Task: estimate the r2SCAN, initial state alone result for Be31InPTe31 [P1] (element: Te).
Answer: average Te 3d5/2 binding energy in the initial-state approximation 571.28 eV and initial-state ΔE_B of Te 3d5/2 (max − min over sites) 0.50 eV